Computed values

Crystal  Space group  Method  Remark  Result
ordered In0.5Ga0.5AsO4  #71  PBEsol  -  harmonic mean of the directional hole effective masses 1.396 m_e; Hill-averaged shear modulus GH 89.11 GPa; Hill Young's modulus EH 230.8 GPa; maximum zone-centre vibrational frequency of the computational cell 788.7 cm⁻¹; enthalpy of mixing ΔH_mix from the Cmmm end members GaAsO4 and InAsO4 20.44 meV per atom; Voigt-Reuss-Hill Poisson ratio ν_VRH 0.295
La2SH4  R-3m  TM  -  harmonic mean of the directional hole effective masses 0.354 m_e
In3Ba3Ge2SbO14  #150  r2SCAN  doubtful  harmonic mean of the directional hole effective masses 4.156 m_e
HfTiS4  C2/c  SOGGA  -  harmonic mean of the directional hole effective masses 0.609 m_e
Al2In2Sc3N7  #166  vdW-DF-cx  -  harmonic mean of the directional hole effective masses 0.577 m_e
ordered KSbS0.5TeSe0.5  #1  optB86b-vdW  -  harmonic mean of the directional hole effective masses 0.934 m_e
HgAg2Cl2Br2  #5  PBEsol  -  harmonic mean of the directional hole effective masses 0.870 m_e; Hill-averaged shear modulus GH 3.21 GPa; Hill Young's modulus EH 8.74 GPa; Voigt-Reuss-Hill Poisson ratio ν_VRH 0.359; vL (polycrystal) 1.659 km s⁻¹
AlGaInYP4  #6  PBEsol  -  harmonic mean of the directional hole effective masses 0.842 m_e
BiHAt2  #194  rVV10  -  harmonic mean of the directional hole effective masses 0.256 m_e
PbBaSr2Te4  #10  HLE16  -  harmonic mean of the directional hole effective masses 0.980 m_e
CsPSO2  #71  PBEsol  doubtful  harmonic mean of the directional hole effective masses 2.654 m_e
ordered FrCs0.5K1.5Cl3  #12  r2SCAN  doubtful  harmonic mean of the directional hole effective masses 1.752 m_e